Calculated properties

| compound | space group | functional | formation enthalpy [eV per atom] |
|---|---|---|---|
| lanthanum manganese aluminum germanide (LaMnAlGe2) | I-4m2 | r²SCAN | -0.61 |
| intermetallic Hf2TaFe | P4/mmm | r²SCAN | 0.02 |